Computed values

1. orthorhombic Pd2Se2Y7 in No. 44: MACE-MPA-0 (machine-learned potential) atomic volume 25.8 Å3/atom
2. tetragonal GeHf2 in No. 140, substitutional Sb on the Ge site (Sb_Ge), 1-in-8 replacement: AM05 N(E) within ~0.4 eV of E_F 0.433 states/eV per atom
3. tetragonal AlSi2Ta5 in No. 140: r2SCAN formation enthalpy -0.58 eV/atom
4. trigonal Al2CoCuNi(11-20) slab in No. 156, 5.9 Å slab: vdW-DF2 E_surf 1.35 J m⁻²
5. monoclinic Pb3S2Se(100) slab in No. 11, 14.6 Å slab: r2SCAN electron affinity (EA) 3.85 eV
6. cubic Ba2MgO6S in No. 225: r2SCAN cell length a 7.811 Å, density 5.952 g/cm3, average nearest-neighbor distance 1.976 Å, minimum nearest-neighbour distance 1.718 Å
7. trigonal CdPb2SeTe2 in No. 156: PET-MAD-S 1.6 (machine-learned potential) atomic volume 30.8 Å3/atom
8. tetragonal Ga2MgTe4 in No. 121: PBEsol atomic volume 31.1 Å3/atom
9. hexagonal Au4CuSn3 in No. 187, substitutional Cd on the Cu site (Cd_Cu), 1-in-4 replacement: PBEsol N(E) within ~0.4 eV of E_F 0.387 states/eV per atom
10. tetragonal As4Co3La2Pt in No. 115, neutral missing Co atom (V_Co) (4-fold site), relative to the pure elements, supercell of 30 atoms: r2SCAN (remark: doubtful: it includes the strain energy of another functional's geometry) energy of formation -0.15 eV
11. rhombohedral CuGdO2(11-20) slab in No. 166, 7.2 Å slab: r2SCAN E_surf 0.99 J m⁻²
12. cubic MoV(110) slab in No. 227, 10.8 Å slab: HSE06 N(E) within ~0.2 eV of E_F 0.739 states/eV per atom
13. monoclinic Ag2SiTe3 in No. 9: HSE06 computed largest E_g near the Fermi energy 0.960 eV, computed E_gap (HOMO-LUMO) 0.960 eV
14. tetragonal Al4Mn3 in No. 139, substitutional Cu on the Mn site (Cu_Mn) (8-fold site), 1-in-15 replacement: PBEsol N(E) within ~0.4 eV of E_F 0.708 states/eV per atom, spin polarisation near the Fermi level -21.07 %, net magnetic moment of the simulation cell (spin only) 2.391 μ_B, maximum local spin moment 0.776 μ_B
15. tetragonal Cu8Ni4Sr in No. 139, substitutional Co on the Cu site (Co_Cu) (9-fold site), 6.25% Co doping: PBEsol N(E) within ~0.4 eV of E_F 0.728 states/eV per atom, spin polarisation near the Fermi level -19.33 %, maximum local spin moment 1.494 μ_B
16. cubic H6K2Mn(110) slab in No. 225, 11.4 Å slab: LDA ionisation energy 5.86 eV
17. orthorhombic strontium scandate (SrSc2O4) in No. 63, substitutional La on the Sr site (La_Sr), 1-in-6 replacement: r2SCAN substitution energy E_sub -0.17 eV
18. Ta3NbV2C6 in P3m1: HSEsol N(E) within ~0.4 eV of E_F 0.297 states/eV per atom
19. trigonal Au2Cu4PdSn5 in No. 156, substitutional Li on the Cu site (Li_Cu) (site 1 of 4), 1-in-12 replacement: HSE06 N(E) within ~0.4 eV of E_F 0.333 states/eV per atom
20. orthorhombic CuIrLa2Mg4 in No. 38, neutral O interstitial (O_i), relative to the pure elements, supercell of 24 atoms: HSE06 (remark: doubtful: it includes the strain energy of another functional's geometry) energy of formation -4.59 eV
21. tetragonal ordered InAs0.2Sb0.8(100) slab in No. 82, 20.3 Å slab: GAM electron affinity (EA) 3.65 eV
22. rhombohedral Fe3Ga2(11-20) slab in No. 166, 6.1 Å slab: PBEsol N(E) within ~0.2 eV of E_F 0.951 states/eV per atom, spin polarisation near the Fermi level -46.75 %, maximum local spin moment 2.495 μ_B
23. triclinic AgCl6KOs in No. 1: HSE06 net magnetic moment of the simulation cell (spin only) 6 μ_B, maximum local spin moment 1.367 μ_B
24. tetragonal In2Ir2Sr in No. 139: SevenNet-l3i5 (machine-learned potential) frequency of the lowest Γ-point optical mode (negative values denote imaginary frequencies) 60.66 1/cm